Simulation summary

We ran SevenNet-l3i5 (machine-learned potential) on InLaOY2 [P4/mmm, tetragonal] and found that its formation energy per atom is -1.48 eV/atom.
When AuBr2K [P63/mmc, hexagonal] is calculated with AM05 (remark: doubtful), the hole effective mass (harmonic mean over directions) is 1.856 m_0.
We ran r2SCAN+D3(BJ)-ATM on Nb2N2SO [P-1] and found that its alloy formation enthalpy from the P21/c parent compounds NbNO and NbNS is 54.85 meV atom⁻¹.
We ran OFR2 on AgCu2Sn [I-4m2, tetragonal] (fixed AgCu2Al cell) and found that its DOS within ~0.2 eV of E_F is 0.239 states/eV per atom and its mean magnitude of the group velocity on the Fermi surface is 10.53 10⁵ m/s.
We ran HSE06 hybrid DFT on AgAu2Ru [I-4m2, tetragonal] and found that its C13 is 124.7 GPa, its C33 is 164.5 GPa, its C44 is 61.07 GPa, its maximum atom-resolved spin moment is 2.433 μB, its VRH Poisson's ratio is 0.395 and its polycrystalline longitudinal sound velocity is 3.503 km/s.
When Hf6In2Mo3Tl [Cmmm, orthorhombic] is calculated with LAK (remark: doubtful: it includes the strain energy of another functional's geometry), the alloy formation enthalpy from the P4/mmm parent compounds Hf2MoIn and Hf2MoTl is 1.773 meV atom⁻¹.
We ran HSE06+D3 on Se2Si [P-3m1, trigonal] and found that its highest zone-center phonon frequency of the computed cell is 488.4 cm-1.
We ran r2SCAN meta-GGA on Au2BaO4 [I41/a, tetragonal] and found that its total (electronic + ionic) dielectric constant is 10.1.
When Ca5MgSe6 [Cm] is calculated with GGA-PBEsol, the total (electronic + ionic) dielectric constant is 6.6.
When CoW [Pm-3m, cubic] is calculated with r2SCAN meta-GGA (remark: not the ground state), the D_calc is 14.94 g cm⁻³, the mean nearest-neighbour (NN) spacing is 2.597 Å, the cell length a is 2.999 Å and the average W-site bond length (8 nearest neighbors) is 2.597 Å.
We ran mTASK on Cs2AlH5 [P4/mmm] and found that its hole effective mass (harmonic mean over directions) is 1.812 m_0.
When Se2SnZn [R3m, rhombohedral] (pressure: 1 GPa) is calculated with rVV10, the calculated smallest valence-to-conduction band gap at the same k-point is 0.695 eV.
We ran DFT-LDA on ZrTaSi2 [P21/m] (remark: doubtful: it includes the strain energy of another functional's geometry) and found that its formation energy per atom is -0.72 eV/atom.
When HgAs2 [Pna21] is calculated with r2SCAN meta-GGA (remark: doubtful), the average electronic part of the relative permittivity is 14.96 and the mean long-wavelength refractive index is 3.868.
When AlCo6P4 [P-6m2, hexagonal] is calculated with PET-OMat-S (machine-learned potential) (remark: without LO-TO splitting), the highest Γ-point phonon frequency is 470 cm-1.
We ran GGA-PBEsol on AlGa2P3 [I-4m2, tetragonal] and found that its calculated smallest valence-to-conduction band gap at the same k-point is 1.665 eV.
When Cu2VZn [P4/mmm, tetragonal] is calculated with r2SCAN meta-GGA, the D_calc is 8.167 g cm⁻³, the mean nearest-neighbour (NN) spacing is 2.572 Å, the cell length a is 2.572 Å, the c is 7.481 Å and the average Cu-site bond length (14 nearest neighbors) is 2.745 Å.
We ran r2SCAN meta-GGA on AgAlSe2 [P42/m, tetragonal] and found that its C33 is 48.19 GPa, its C44 is 2.57 GPa, its VRH Poisson's ratio is 0.282, its polycrystalline longitudinal sound velocity is 2.099 km/s, its shear sound speed (polycrystalline) is 1.156 km/s and its Debye temperature from elastic constants is 123.5 K.
We ran r2SCAN+rVV10 on AgCu3Ir [Cm, monoclinic] ((001)-plane biaxial strain: +2.4%) and found that its calculated electronic band gap is 0.00 eV.
We ran HISS on CoSn [Cmcm, orthorhombic] and found that its DOS within ~0.4 eV of E_F is 0.353 states/eV per atom and its highest zone-center phonon frequency of the computed cell is 268.9 cm-1.
We ran r2SCAN meta-GGA on AlCuHfIr [F-43m, cubic] and found that its intrinsic resistivity at 300 K is 55.3 μΩ-cm.
When Au3GaAlSb5 [R3m] (on the lattice of In3GaAlSb5) is calculated with r2SCAN meta-GGA, the calculated electronic band gap is 0.00 eV.
When HfZrMoAu [P4mm] (on the lattice of HfZrMoRh) is calculated with GGA-PBEsol, the intrinsic resistivity at 300 K is 22.5 μΩ-cm.
When AuKNa2Se2 [Pnnm, orthorhombic] is calculated with WC (remark: doubtful: it relaxed to a cell whose proportions differ from the given one's by over 8%), the lowest zone-centre optic mode frequency (negative when imaginary) is 35.98 cm-1.
We ran r2SCAN+SOC on MoPtRuTi [Pmmm, orthorhombic] and found that its formation energy per atom is -0.43 eV/atom.
When AlAsIn2P2 [I-4m2, tetragonal] is calculated with SG4, the B_0 is 70 GPa.
We ran GGA-PBEsol on Cu2In6LaY [Amm2, orthorhombic] and found that its DOS within ~0.4 eV of E_F is 0.310 states/eV per atom, its highest zone-center phonon frequency of the computed cell is 241.8 cm-1 and its alloy formation enthalpy from the I4mm parent compounds LaCuIn3 and YCuIn3 is 3.844 meV atom⁻¹.
When BaCu3O4 [Cmmm, orthorhombic] (uniaxial strain ∥ [001]: +4.5%, transverse dimensions constant) is calculated with PBEsol+DMFT, the long-time d-shell moment in the paramagnet (maximum over sites) is 0.454 μB, the largest unscreened (instantaneous) d-shell local moment is 0.911 μB and the quasiparticle mass enhancement factor m*/m_b is 3.158.
We ran r2SCAN meta-GGA on Ta5W [P-3m1] (at 4 GPa) and found that its DOS within ~0.2 eV of E_F is 1.075 states/eV per atom.
When AlGaO8Sb2 [P2, monoclinic] ((001)-plane biaxial strain: -0.5%) is calculated with r2SCAN+rVV10, the E_strain is 0.651 meV atom⁻¹ and the ⟨σ_∥⟩ (tension positive) is -2.063 GPa.
We ran DFT-LDA on GaNb6Rh [Pm-3, cubic] (remark: doubtful: it includes the strain energy of another functional's geometry) and found that its formation energy per atom is -0.25 eV/atom.
We ran HSE06 hybrid DFT on chalcopyrite AgInS2 (under uniaxial strain of +2% in the [100] direction) and found that its lowest zone-centre optic mode frequency (negative when imaginary) is 38.25 cm-1.